Calculated properties

Within r²SCAN+rVV10, SiCl4 adsorbed on bare zinc-blende ZnS(110) (undissociated, 0.82 molecules/nm²) (remark: at best metastable, as a reacted form is lower in r2SCAN+rVV10) is found to have a distortion energy of the surface on adsorption of 0.03 eV, a distortion energy of the adsorbate, E$_{dist}$,ads of 0.02 eV, an adsorbate-surface interaction energy E$_{int}$ at the adsorbed geometry of -0.61 eV, an E$_{c}$^nl contribution to E$_{ads}$ of -0.34 eV, a change in vibrational zero-point energy (ZPE) due to adsorption of 0.01 eV and a highest harmonic wavenumber of the adsorbate of 623 cm⁻¹.